Calculated properties

Compound; Symmetry; Functional; La 5d orbital occupancy per atom; La 5d-band center vs. E_F (occupied states) [eV]; La 4f orbital occupancy per atom; La 4f-band center vs. E_F (occupied states) [eV]; Co 3d orbital occupancy per atom; Co 3d-band center vs. E_F (occupied states) [eV]
SrLa8Co2; No. 12; r²SCAN; 2.4; -1.19; 0.1; -1.19; 7.9; -1.74